First-principles data

SrPd2B2C (I4/mmm)
functional: r²SCAN
volume: 13.4 Å3/atom

Nb4Mo3Rh (Pmmm)
functional: r²SCAN
volume: 16.5 Å3/atom

monoclinic La$_{3}$NTe$_{3}$ (P2$_{1}$/c, no. 14)
functional: r2SCAN+rVV10
volume: 32.2 Å3/atom

orthorhombic Pd$_{5}$PtIn$_{2}$ (Pbam, no. 55)
functional: r²SCAN
volume: 16.0 Å3/atom